At the r2SCAN meta-GGA level, Ag32Cu15Ge2O4(PO4)15 (P1) shows a minimum energy spacing between the highest and second-highest valence bands near the band edge of 0.03 eV and a magnitude of the exchange splitting of the valence band edge of 0.00 eV.
At the r²SCAN+rVV10 level, Be6CdH12 (R-3) (remark: or more) shows a minimum energy spacing between the highest and second-highest valence bands near the band edge of 3.00 eV and a separation ΔE between the top valence band and the next lower band at the hole band edge of 3.00 eV.
At the r²SCAN+U level, Zn6Ni23FeO30 (Cm) shows a minimum energy spacing between the highest and second-highest valence bands near the band edge of 1.02 eV and a magnitude of the exchange splitting of the valence band edge of 1 eV.
According to r²SCAN+rVV10, La3PaO7 (Cmcm) has a minimum energy spacing between the highest and second-highest valence bands near the band edge of 0.00 eV, an effective hole mass m_h* along the direction of smallest mass of 2.75 m_0, a m_h* along the heaviest direction of 5.90 m_0, a magnitude of the exchange splitting of the valence band edge of 0.00 eV and a separation ΔE between the top valence band and the next lower band at the hole band edge of 0.14 eV.
According to r²SCAN+rVV10, K2Ba3Hf2O5ClF5 (P4/nmm) has a minimum energy spacing between the highest and second-highest valence bands near the band edge of 0.00 eV, an effective hole mass m_h* along the direction of smallest mass of 1.18 m_0, a magnitude of the exchange splitting of the valence band edge of 0.00 eV and a separation ΔE between the top valence band and the next lower band at the hole band edge of 0.00 eV.
At the a calculation of effective masses (r²SCAN on HSE06's structure, without spin-orbit coupling) level, BaLaAlSnO6 (F-43m) shows a minimum energy spacing between the highest and second-highest valence bands near the band edge of 0.00 eV, an effective hole mass m_h* along the direction of smallest mass of 1.78 m_0, a m_h* along the heaviest direction of 1.78 m_0, a magnitude of the exchange splitting of the valence band edge of 0.00 eV and a separation ΔE between the top valence band and the next lower band at the hole band edge of 0.00 eV.
At the r²SCAN+rVV10 level, Na2SrTeI2 (I4/mmm) shows a minimum energy spacing between the highest and second-highest valence bands near the band edge of 0.00 eV, an effective hole mass m_h* along the direction of smallest mass of 0.45 m_0, a m_h* along the heaviest direction of 40.7 m_0, a magnitude of the exchange splitting of the valence band edge of 0.00 eV and a separation ΔE between the top valence band and the next lower band at the hole band edge of 0.00 eV.
According to r2SCAN meta-GGA, Si9O17 (P31) has a minimum energy spacing between the highest and second-highest valence bands near the band edge of 2.68 eV, an effective hole mass m_h* along the direction of smallest mass of 0.58 m_0, a magnitude of the exchange splitting of the valence band edge of 0.00 eV and a separation ΔE between the top valence band and the next lower band at the hole band edge of 2.82 eV.